First-principles data

## 2-atom Co cluster on bare Si0.5Ge0.5(100)-p(2×2) with buckled dimers, lowest-energy motif found, surface reactions not excluded
r2SCAN+rVV10 results
remark: this method missed its lab check; an atom lies within the surface; it reacts with the surface, and a lower structure may well be missing
binding energy per atom against isolated adatoms (positive if bound): 0.52 eV
binding energy per atom against free atoms (positive if bound): 4.52 eV